[DFT (PBEsol)] HfZrTi2Nb2N6 (P3m1), +1.2% biaxial strain in the (0001) plane: density of states within about 0.4 eV of the Fermi level = 0.398 states/eV per atom, mean in-plane stress, positive in tension = 5.293 GPa
[HSE03] BaS (P6₃/mmc), starting prototype: NiAs: calculated smallest direct gap = 3.161 eV [experiment: BaS (NaCl type, Fm-3m): smallest direct gap 3.94 eV (single crystal, 2 K, direct gap at X point)]